According to r²SCAN, the (111) surface of ThCo2Sn2 (P4/nmm) has a surface energy of 1.21 J/m2.

According to r²SCAN, a (0 1 0)-oriented surface of larnite (dicalcium silicate) has a surface energy of 1.00 J/m2.

At the r²SCAN level, a (10-12)-oriented As2Ca3P surface (No. 189) shows a surface energy of 0.95 J/m2.

At the r2SCAN+rVV10 level, a (1 0 1)-oriented B2C2Ca surface (No. 140) shows a surface energy of 1.69 J/m2.

At the r²SCAN level, a (1 1 0)-oriented yttrium gallium garnet surface (No. 230) shows a surface energy of 2.07 J/m2.

According to r²SCAN, a (0 0 1)-oriented AlMnY surface (No. 74) has a surface energy of 1.49 J/m2.

At the r2SCAN+rVV10 level, a (0 1 1)-oriented SbSeZr surface (No. 71) shows a surface energy of 0.60 J/m2.

At the r²SCAN level, a (1 1 0)-oriented NbO4Si surface (No. 141) shows a surface energy of 1.12 J/m2.